crystal & space group & system & method & longitudinal speed of sound in a polycrystal [km/s] & transverse speed of sound in a polycrystal [km/s] & elastic Debye temperature [K] \\
\hline
Nb₆WSi & Pm-3 & in the V₆WSi lattice & SevenNet-0 (machine-learned potential) & 7.907 & 3.238 & 455.3 \\